Computed values

[CrF₂(OH)₂(H₂O)₂]⁻(aq), octahedral, quartet / B3LYP-D4/C-PCM with no outer waters / min. bond length (Cr-F): 1.908 Å / length of the longest chromium–fluorine bond: 1.915 Å / Cr–O distance to the hydroxido ligand: 1.922 Å / shortest Cr–O(water) distance: 2.159 Å / maximum Cr–O distance to coordinated water: 2.167 Å
[CrO₂F₃(OH)]²⁻ dissolved in water, distorted octahedral, singlet / B3LYP-D4/C-PCM with no outer waters / min. bond length (Cr-F): 1.888 Å / length of the longest chromium–fluorine bond: 2.058 Å / shortest bond length from Cr to oxo: 1.582 Å / longest bond length from Cr to oxo: 1.590 Å / Cr–O distance to the hydroxido ligand: 1.861 Å
[CrF₃(H₂O)₃](aq), octahedral, quartet / B3LYP-D4/C-PCM with no outer waters (remark: a structure keeps a stray imaginary mode) / min. bond length (Cr-F): 1.861 Å / length of the longest chromium–fluorine bond: 1.881 Å / shortest Cr–O(water) distance: 2.054 Å / maximum Cr–O distance to coordinated water: 2.087 Å
[CrF₅(H₂O)]²⁻ dissolved in water, octahedral, quartet / B3LYP-D4/C-PCM with no outer waters / min. bond length (Cr-F): 1.896 Å / length of the longest chromium–fluorine bond: 1.926 Å / Cr–O distance to the aqua ligand: 2.136 Å